SnHf₂SiO₈ in I4̄m2, #119 (-1.5% isotropic strain within the (001) plane) was studied in LDA, where its energy difference ΔE with respect to the unstrained lattice equals 6.611 meV per atom and its ⟨σ∥⟩ (tension positive) equals -6.251 GPa. Within r²SCAN, ThTi2O6 in C2/c (+1% uniaxial strain along [010]) is found to have an energy difference ΔE with respect to the unstrained lattice of 0.672 meV per atom and a uniaxial stress σ (positive in tension) of 1.776 GPa. Within PET-OMat-S (machine-learned potential), a nanosheet of SnHfS₂Te₂ (ΔL/L0 = +3% along the in-plane direction orthogonal to a shortest lattice vector, other dimensions clamped) is found to have an energy difference ΔE with respect to the unstrained lattice of -0.815 meV per atom and a σ2D (uniaxial, tensile positive) of -0.271 N/m. Ga₅BAs₆ in P3m1, #156 ((101̄0) biaxial strain, ε∥ = +3%, ε⊥ = 0) was studied in PBEsol (remark: doubtful), where its energy difference ΔE with respect to the unstrained lattice equals 20.49 meV per atom. InScN₂ in P4/mmm, #123 (+0.5% [001] uniaxial strain) was studied in PBEsol, where its energy difference ΔE with respect to the unstrained lattice equals 0.231 meV per atom and its uniaxial stress σ (positive in tension) equals 1.196 GPa. SnSi₂Ge₃ in P3m1, #156 ((0001) biaxial strain, ε∥ = +1%, ε⊥ = 0) was studied in GFN1-xTB (tight binding), where its energy difference ΔE with respect to the unstrained lattice equals 2.302 meV per atom and its ⟨σ∥⟩ (tension positive) equals 1.504 GPa. Within PET-OMat-S (machine-learned potential), a sheet of H2CdO2 (+2% biaxial strain in its plane) is found to have an energy difference ΔE with respect to the unstrained lattice of 3.302 meV per atom and a mean normal membrane stress (tension positive) of 1.183 N/m. MoWS₄ in P6̄m2, #187 (+1.5% isotropic strain within the (0001) plane) was studied in PBE+D3(BJ), where its energy difference ΔE with respect to the unstrained lattice equals 6.652 meV per atom and its ⟨σ∥⟩ (tension positive) equals 4.169 GPa. rock-salt lanthanum antimonide ((001) biaxial strain, ε∥ = +1.5%, ε⊥ = 0) was studied in revPBE+D3(BJ)-ATM, where its energy difference ΔE with respect to the unstrained lattice equals 7.146 meV per atom and its ⟨σ∥⟩ (tension positive) equals 2.174 GPa. In₃P₂As in Pmm2, #25 (-2% isotropic strain within the (001) plane) was studied in PET-OMat-S+D3(BJ) (machine-learned potential), where its energy difference ΔE with respect to the unstrained lattice equals 5.293 meV per atom and its ⟨σ∥⟩ (tension positive) equals -1.637 GPa. Within rigid-ion Morse (force field), Ba2ZrTiO6 in P4/mmm (-1% biaxial strain in the (001) plane) is found to have an energy difference ΔE with respect to the unstrained lattice of 3.012 meV per atom and a ⟨σ∥⟩ (tension positive) of -3.576 GPa. ZnHgSe₂ in P3m1, #156 (-0.5% isotropic strain within the (0001) plane) was studied in PBEsol, where its energy difference ΔE with respect to the unstrained lattice equals 0.429 meV per atom and its ⟨σ∥⟩ (tension positive) equals -0.460 GPa. Within PBEsol, MgNaAs in P4/nmm, #129 (-1% [100] uniaxial strain) is found to have an energy difference ΔE with respect to the unstrained lattice of 0.638 meV per atom and a uniaxial stress σ (positive in tension) of -0.759 GPa. MgNiTi2O6 in R3 (-1% biaxial strain in the (0001) plane) was studied in SevenNet-l3i5+D3(BJ) (machine-learned potential), where its energy difference ΔE with respect to the unstrained lattice equals 2.337 meV per atom and its ⟨σ∥⟩ (tension positive) equals -3.671 GPa. Within PBE, a sheet of Sn2PtS4Se2 (+1.6% biaxial strain in its plane) is found to have an energy difference ΔE with respect to the unstrained lattice of 5.359 meV per atom and a mean normal membrane stress (tension positive) of 1.305 N/m. Within PBEsol, SnGeO₄ in Cmmm, #65 (sheared by +2.25% between the [100] and [001] axes) is found to have an energy difference ΔE with respect to the unstrained lattice of 2.493 meV per atom and a shearing stress of 3.289 GPa. Hg2SeTe in R3m (+3% biaxial strain in the (10-10) plane, other dimensions held) was studied in Stillinger-Weber (force field), where its energy difference ΔE with respect to the unstrained lattice equals 17.41 meV per atom and its ⟨σ∥⟩ (tension positive) equals 2.855 GPa. PbCdCs₂Br₆ in Fm3̄m, #225 ((001) biaxial strain, ε∥ = +2%, ε⊥ = 0) was studied in PET-OMat-S (machine-learned potential), where its energy difference ΔE with respect to the unstrained lattice equals 4.589 meV per atom and its ⟨σ∥⟩ (tension positive) equals 0.887 GPa. Within revPBE, Zn₃S₂Se in Imm2, #44 (-3% isotropic strain within the (010) plane) is found to have an energy difference ΔE with respect to the unstrained lattice of 13.94 meV per atom and a ⟨σ∥⟩ (tension positive) of -3.501 GPa. Within PBEsol, Mo₂WSi₆ in C222, #21 (uniaxially strained by +2% along [100], zero transverse strain) is found to have an energy difference ΔE with respect to the unstrained lattice of 6.881 meV per atom and a uniaxial stress σ (positive in tension) of 8.091 GPa. A sheet of BiSbSe3 (+2.4% biaxial strain in its plane) was studied in WC (remark: doubtful: it includes the strain energy of another functional's geometry), where its energy difference ΔE with respect to the unstrained lattice equals 8.369 meV per atom. BaCdSb2 in I4/mmm (-4.5% biaxial strain in the (001) plane, other dimensions held) was studied in PET-OMAD-S (machine-learned potential), where its energy difference ΔE with respect to the unstrained lattice equals 47.35 meV per atom and its ⟨σ∥⟩ (tension positive) equals -6.169 GPa. Within rigid-ion Morse (force field), MgSiO3 in R3c (+3% uniaxial strain along [0001], other dimensions held) is found to have an energy difference ΔE with respect to the unstrained lattice of 7.028 meV per atom and a uniaxial stress σ (positive in tension) of 7.699 GPa. InGa3Al2P2As4 in P1 (+1% uniaxial strain along [100]) was studied in GFN1-xTB (tight binding), where its energy difference ΔE with respect to the unstrained lattice equals 0.586 meV per atom and its uniaxial stress σ (positive in tension) equals 0.822 GPa. rock-salt YbSe in Fm-3m (+3% biaxial strain in the (001) plane, other dimensions held) was studied in TPSS (remark: 4f levels left out), where its energy difference ΔE with respect to the unstrained lattice equals 19.08 meV per atom and its ⟨σ∥⟩ (tension positive) equals 4.095 GPa. Zn₂Ca in P6/mmm, #191 (+2% isotropic strain within the (0001) plane) was studied in r²SCAN (remark: doubtful), where its energy difference ΔE with respect to the unstrained lattice equals 2.635 meV per atom. Within PBE+D3(BJ), trigonal tellurium in P3₂21, #154 (+1.6% [112̄0] uniaxial strain) is found to have an energy difference ΔE with respect to the unstrained lattice of 0.721 meV per atom and a uniaxial stress σ (positive in tension) of 0.450 GPa. Al4Te2SeS in P3m1 (-1.5% biaxial strain in the (0001) plane) was studied in CHGNet 0.3.0+D3(BJ) (machine-learned potential), where its energy difference ΔE with respect to the unstrained lattice equals 2.021 meV per atom and its ⟨σ∥⟩ (tension positive) equals -0.914 GPa. Within PBEsol, SiGe₃ in P6̄m2, #187 (+1% [11̄00] uniaxial strain) is found to have an energy difference ΔE with respect to the unstrained lattice of 0.945 meV per atom and a uniaxial stress σ (positive in tension) of 1.379 GPa. Within MACE-MPA-0 (machine-learned potential), TiZr₂SiO₈ in Cmmm, #65 (uniaxially strained by -3% along [100], zero transverse strain) is found to have an energy difference ΔE with respect to the unstrained lattice of 14.21 meV per atom and a uniaxial stress σ (positive in tension) of -13.99 GPa. Mg5ZnO6 in P31m (+2.25% shear strain between [11-20] and [0001]) was studied in rigid-ion Morse (force field), where its energy difference ΔE with respect to the unstrained lattice equals 0.769 meV per atom and its shearing stress equals 0.915 GPa. HfSn₂GeSi₂N₈ in Cm, #8 (-1.6% [001] uniaxial strain) was studied in PBEsol, where its energy difference ΔE with respect to the unstrained lattice equals 3.133 meV per atom and its uniaxial stress σ (positive in tension) equals -5.681 GPa.